compound; system; theory; remark; result
Mo at the Σ27(115)[11̄0] STGB in fcc Cu; 1.00 nm² per solute atom; DFT-PBEsol; the same calculation in r2SCAN missed its lab check; segregation energy at the most stable site, relative to a substitutional site in bulk Cu (negative = favorable segregation) -0.45 eV
a-InZnO (In:Zn = 1:3); O atom (neighbours Zn at 1.94 Å (which has 4 O), Zn at 1.96 Å (4 O), In at 2.10 Å (5 O), Zn at 2.15 Å (4 O)), no defects, quench #6, broadening = 1 eV, energy calibrated to expt. ZnO peak; r2SCAN with half a core hole; "such values missed their lab check; a learned potential made the glass"; "O K-edge absorption threshold (taken at a cross-section of 0.25 Mb) 531.65 eV; centre of gravity of the oxygen K-edge X-ray absorption spectrum over 528–548 eV 538.71 eV; energy of the 1st of 3 peaks in the oxygen K-edge X-ray absorption spectrum 534.8 eV; photon energy of O K-edge absorption peak 2 of 3 537.0 eV; O K-edge absorption peak energy (3rd of 3 peaks) 542.2 eV"
reactant complex of the gas-phase protolysis MoOCl₃ + (CH₃)₂NNH₂ → MoO(CH₃N(CH₃)NH)Cl₂ + HCl; calculated as a doublet; ωB97M-V//ωB97X-D3(BJ); not checked against measurements; enthalpy relative to the separated reactants at 298 K -139.3 kJ/mol
gas-phase dissociative ionization e⁻ + Hf(OMe)4(py) → Hf(OMe)3(py)⁺ + OCH3 + 2 e⁻; py: pyridine; ωB97M-V//ωB97X-D3(BJ); not checked against measurements; thermodynamic threshold (T = 0 K) 8.85 eV